First-principles data

Calculations on Pt2Zr2Ca (space group #139) with r2SCAN yield an imaginary part of the dielectric constant due to interband transitions at 3 eV of 7.4 and an imaginary part of the dielectric constant due to interband transitions at 5 eV of 11. Calculations on PdNi2Y4 (space group #122) with r2SCAN yield an imaginary part of the dielectric constant due to interband transitions at 0.5 eV of 86, an imaginary part of the dielectric constant due to interband transitions at 0.75 eV of 49, an imaginary part of the dielectric constant due to interband transitions at 1 eV of 33, an imaginary part of the dielectric constant due to interband transitions at 1.25 eV of 29, an imaginary part of the dielectric constant due to interband transitions at 1.5 eV of 27 and an imaginary part of the dielectric constant due to interband transitions at 2 eV of 18.